Calculated properties

Within LDA, Co2PdAl3 (P-3m1) is found to have an electronic DOS in a window of about ±0.4 eV centered on the Fermi energy of 0.602 states/eV per atom and a maximum site-projected spin moment of 0.000 Bohr magnetons.